Task: estimate the rev-vdW-DF2 result for GeGaAsS (P3m1) (remark: without LO-TO splitting).
Answer: highest zone-center phonon 316 cm-1

Task: estimate the vdW-DF-C09 result for ordered Ga0.5Al0.5As (C2/m).
Answer: volume 24 Å³/atom

Q: What does PBEsol+DMFT give for SnCr2MgO6 (R3)?
A: The largest lasting moment of a d shell in the paramagnet is 2.934 μB and the largest instantaneous moment of a d shell is 3.069 μB.

Q: What does BEEF-vdW give for Pd3Sr2O5 (Cmmm)?
A: The formation energy is -1.4 eV/atom.

Task: estimate the r²SCAN result for Sr2CAs2BrI (Cm).
Answer: lowest optical phonon at the zone centre (negative if imaginary) 36.43 cm⁻¹, mean electronic relative permittivity 5.019 and long-wavelength refractive index (mean over directions) 2.240

Q: What does PET-OMAD-S+D3(BJ) (machine-learned potential) give for Al4InAs2Sb3 (Cm) (+2% [010] uniaxial strain, lateral dimensions fixed)?
A: The energy relative to the unstrained cell is 3.250 meV/atom and the uniaxial stress, positive in tension is 1.940 GPa.

Q: What does SevenNet-l3i5 (machine-learned potential) give for SnAg3Ca2 (R-3m)?
A: The elastic constant C44 is 13.36 GPa, the Poisson's ratio (Hill average) is 0.346, the longitudinal speed of sound in a polycrystal is 3.404 km/s, the transverse speed of sound in a polycrystal is 1.651 km/s and the elastic Debye temperature is 192.2 K.

Task: estimate the PET-OMat-S (machine-learned potential) result for CaPtCu2 (R3m).
Answer: elastic constant C44 12.21 GPa, Poisson's ratio (Hill average) 0.305, longitudinal speed of sound in a polycrystal 3.495 km/s, transverse speed of sound in a polycrystal 1.852 km/s and elastic Debye temperature 229.4 K